First-principles data

According to r2SCAN, PbCuP2O7 (space group P21/c) has an ω_max of 1177 cm-1, an ω_LO,max at Γ of 1177 cm-1, a mean phonon frequency of 461 cm-1, a Debye temperature θ_D from the average phonon frequency of 885 K, a maximum phonon gap of 167 cm-1 and a ZPVE of 85.8 meV atom⁻¹.
According to r2SCAN, AgCuCdSiS4 (space group I-4) has an ω_max of 525 cm-1, an ω_LO,max at Γ of 523 cm-1, a mean phonon frequency of 216 cm-1, a Debye temperature θ_D from the average phonon frequency of 414 K, a maximum phonon gap of 92 cm-1 and a ZPVE of 40.1 meV atom⁻¹.